Computed values

Task: estimate the r2SCAN+rVV10 result for an unsupported 6-cation-layer (001) slab cleaved from ferroelectric o-Hf$_{0.5}$Zr$_{0.5}$O$_2$ (Pca21) (c as polar axis, alternating Hf and Zr planes, 1×2 cell, positive face terminated by 2 OH⁻ and negative face by 2 H⁺, 2 Lu for Hf with 1 O vacancy per cell of 53 Å², dopants in the mid-slab layers) (remark: not checked against measurements).
Answer: average effective coordination number of Lu 5.8, mean Lu bond distance 2.192 Å, average net Bader charge per Lu atom 2.12 e, nearest-neighbor Lu–Lu distance 3.40 Å, shortest Lu–vacancy distance d(Lu–V_O) 1.98 Å and bond-vector change averaged over bonds far from the dopants 0.14 Å